Computed values

| compound | symmetry | functional | theoretical band gap Eg [eV] |
|---|---|---|---|
| cubic ordered Sr0.25Ca0.75O | Pm-3m, cubic | r²SCANh | 4.78 |